| crystal | symmetry | system | functional | mean distance to the closest neighbouring atom [Å] | mean P-site bond distance (CN = 4) [Å] |
|---|---|---|---|---|---|
| Zn₂HgPI₃ | Pm, No. 6 | using the Zn₂HgAsI₃ cell parameters | DFT-r2SCAN | 2.511 | 2.378 |